DFT results

Compound & Symmetry & Functional & Remark & N(E) within ~0.4 eV of EF [states/eV per atom] & Maximum atom-resolved spin moment [μ_B] \\
\hline
CoAgNi & P3m1 & vdW-DF & doubtful & 1.202 & 1.760 \\